Simulation summary

Calculations on a perovskite superlattice with BaTiO3 and BaZrO3 layered parallel to the (001) plane (2 and 2 cation planes in turn, stress-free, space group Pnc2, pseudocubic axes a ≤ b) with r2SCAN+rVV10 (remark: not checked against measurements; the cell is polar, so this may be a frozen ferroelectric's response) yield an ionic polarization calculated from formal charges of 17.8 μC/cm².